[r2SCAN+D3(BJ)] C18H14O2S2 (space group P-1) (remark: without LO-TO splitting): top optical phonon = 3204 cm⁻¹